Calculated properties

With DFT (PBEsol), we obtain for Pt5Zn in P4/mmm a phonon-limited resistivity at 300 K of 16 μΩ cm.